{"formula": "cubic rhodium aluminide", "sg": "Pm-3m", "xc": "DFT (r2SCAN)", "bulk modulus [GPa]": 213}